1. AgCo2Zn3 (space group Cmmm): r2SCAN meta-GGA Fermi-level density of states 0.25 per eV per atom, unenhanced Sommerfeld coefficient γ 3.48 mJ/(mol K²)